Compound  Case  Method  Remark  Result
α-cristobalite SiO$_{2}$(101) with a trimethylsiloxy grafting density of 2.4 nm⁻² and 2.4 OH groups per nm²  those unreacted O-H bonds that were held in place (3 per cell) around the step O-H* + SiMe3(NMe2) → O-SiMe3* + HNMe2, simulation cell of 1.6 nm²  finite-field PBEsol  not checked against measurements; one of several forms of this termination; each bond is taken as a local mode  total infrared stretching intensity before the reaction step, polarised perpendicular to the surface 28 km/mol
H-saturated Si(100)-2×1 (two H per dimer, one on each Si)  those unreacted Si-H bonds that were held in place (4 per cell) around the step Si-H* + Mo(NtBu)2(NMe2)2 → Si-Mo(NtBu)2(NMe2)* + HNMe2, simulation cell of 1.2 nm²  finite-field PBEsol  not checked against measurements; the product may have lower forms; each bond is taken as a local mode  total infrared stretching intensity after the reaction step, polarised perpendicular to the surface 34 km/mol